Formula & Space group & Functional & Result \\
\hline
cubic TiVRhGa & #216 & DFT (r2SCAN) & per-atom electron population of the occupied Ga(4s) states 1.2; centroid of the occupied Ga 4s PDOS (E_VBM = 0) -7.82 eV; per-atom electron population of the occupied Ga(4p) states 2.6; centroid of the occupied Ga 4p PDOS (E_VBM = 0) -3.60 eV \\
tetragonal La2Ir4AgGe3 & #115 & DFT (r2SCAN) & per-atom electron population of the occupied La(5d) states 2.1; lanthanum 5d band centre (filled states only, Fermi level at zero) -3.00 eV; per-atom electron population of the occupied La(4f) states 0.2; lanthanum 4f band centre (filled states only, Fermi level at zero) -2.02 eV; per-atom electron population of the occupied Ir(5d) states 8.1; iridium 5d band centre (filled states only, Fermi level at zero) -2.81 eV \\
CaYCuTe3 & Cmcm & r2SCAN+rVV10 & per-atom electron population of the occupied Y(4d) states 2.0; per-atom electron population of the occupied Cu(3d) states 9.8; centroid of the occupied Cu 3d PDOS (E_VBM = 0) -2.38 eV; per-atom electron population of the occupied Te(5s) states 1.8; centroid of the occupied Te 5s PDOS (E_VBM = 0) -11.24 eV; per-atom electron population of the occupied Te(5p) states 4.9 \\
triclinic Cu2MnAsO6 & #1 & r2SCAN+U & per-atom electron population of the occupied As(4p) states 1.1; centroid of the occupied As 4p PDOS (E_VBM = 0) -6.31 eV; per-atom electron population of the occupied O(2p) states 5.1; centroid of the occupied O 2p PDOS (E_VBM = 0) -3.55 eV \\
tetragonal ZrF4 & #141 & DFT (r2SCAN) & per-atom electron population of the occupied Zr(4d) states 1.4; centroid of the occupied Zr 4d PDOS (E_VBM = 0) -3.11 eV; per-atom electron population of the occupied F(2p) states 5.5; centroid of the occupied F 2p PDOS (E_VBM = 0) -1.86 eV \\
monoclinic RbKSiSe3 & #12 & r2SCAN+rVV10 & per-atom electron population of the occupied Rb(4p) states 6.0; centroid of the occupied Rb 4p PDOS (E_VBM = 0) -10.32 eV; per-atom electron population of the occupied K(3p) states 6.0; centroid of the occupied K 3p PDOS (E_VBM = 0) -13.18 eV; per-atom electron population of the occupied Si(3p) states 2.3; per-atom electron population of the occupied Se(4p) states 4.8 \\
rhombohedral Nb3Fe8Zn & #160 & DFT (r2SCAN) & per-atom electron population of the occupied Nb(4d) states 4.4; niobium 4d band centre (filled states only, Fermi level at zero) -2.53 eV; per-atom electron population of the occupied Fe(3d) states 6.8; iron 3d band centre (filled states only, Fermi level at zero) -2.58 eV; per-atom electron population of the occupied Zn(3d) states 9.9; zinc 3d band centre (filled states only, Fermi level at zero) -7.24 eV \\
Ba4SrInAl5 & P-6m2 & DFT (r2SCAN) & per-atom electron population of the occupied Al(3p) states 2.6; aluminum 3p band centre (filled states only, Fermi level at zero) -2.22 eV \\